Computed values

Formula & Space group & Case & Method & Remark & Defect formation energy [eV] \\
\hline
CCaFKO$_{3}$ & P$\bar{6}$m2, hexagonal & neutral Va$_{\mathrm{O}}$ defect, relative to the pure elements, supercell of 28 atoms & SevenNet-l3i5+D3(BJ) (machine-learned potential) & - & 4.52 \\
AsGa$_{2}$P & Cm, monoclinic & neutral Cu$_{\mathrm{i}}$ defect, in-plane biaxial strain of -0.75%, (11$\bar{2}$0) orientation (pseudocubic {110}), 36-atom simulation cell, elemental phases as reference & MACE-MPA-0 (machine-learned potential) & - & 1.59 \\
ThZn$_{4}$ & I4/mmm, tetragonal & neutral C$_{\mathrm{i}}$ defect, -1.5% biaxial (001) strain, 25-atom supercell, Th-rich conditions & AM05 & doubtful: it includes the strain energy of another functional's geometry & 1.63 \\
CsRbKCrF6 & F-43m, No. 216 & Cs_Rb× center, vs. pure elements, 40 atoms/cell & PBEsol & - & -0.16 \\
Fe$_{2}$HfMgRe$_{2}$ & Pm, monoclinic & neutral Va$_{\mathrm{Re}}$ defect (site 3 of 4), relative to the pure elements, supercell of 36 atoms & r2SCAN & doubtful: it includes the strain energy of another functional's geometry & 1.97 \\
ZrTi2Ga4 & I4/mmm & neutral Ti vacancy, 28-atom cell, from the pure elements & PBEsol & - & 2.28 \\
Hf3As2S3 & P-62m & neutral Hf vacancy, 24-atom cell, from the pure elements & r2SCAN & - & 5.17 \\
normal spinel dimagnesium titanate & Fd$\bar{3}$m, cubic & neutral Mg$_{\mathrm{Ti}}$ defect, relative to the pure elements, supercell of 28 atoms & PW91 & doubtful: it includes the strain energy of another functional's geometry & 6.88 \\